Simulation summary

ωB97X-D3(BJ) run on the gas-phase silylation CrO2Cl2 + Si2Cl6 → CrO2(SiCl3)Cl + SiCl4 (remark: a species has a lower, rearranged form) finished: length of the newly formed Cr–Si bond in the first product = 2.37 Å, BO_Mayer(Cr–Si) of the new bond in product 1 = 0.80, partial atomic charge (Hirshfeld) on Cr in product 1 = 0.58 e